{"formula": "amorphous InGaZnO4 cooled from the melt at 270 K/ps", "case": "H atom (neighbours In at 1.76 Å (which has 5 O); nearest O at 2.50 and 2.73 Å) at interstitial H (charge -1; as H on metal; nearest metals In at 1.8 Å, In at 2.8 Å, Zn at 3.1 Å, Ga at 3.1 Å and Zn at 3.3 Å)", "xc": "HSE06 on r2SCAN geometries", "remark": "such values missed their lab check, which had only other elements; a learned potential made the glass; usually not the lowest form at this charge", "quadrupole coupling C_Q of ²H [MHz]": 0.056, "field-gradient asymmetry η": 0.04}
{"formula": "amorphous HfO2 surface bearing 6.7 OH groups per nm²", "case": "bis(ethylcyclopentadienyl)ruthenium adsorbed on a full inhibitor layer of acetylacetone (enol) (bound by Hacac + OH* → C5H7O2* + H2O; 3.3 per nm²), lateral cell area: 1.19 nm²", "xc": "transition-state theory on HSE06-D3(BJ)//r2SCAN+rVV10", "remark": "not checked against measurements; crowded by its periodic images; one patch of a glass that a learned potential made; with estimated vibrations", "Arrhenius activation energy of molecular desorption (250 °C) [eV]": 0.75, "log10 of the rate constant of molecular desorption in s⁻¹ (150 °C)": 9.3, "log10 of the rate constant of molecular desorption in s⁻¹ (250 °C)": 11.1, "log10 of the rate constant of molecular desorption in s⁻¹ (350 °C)": 12.2}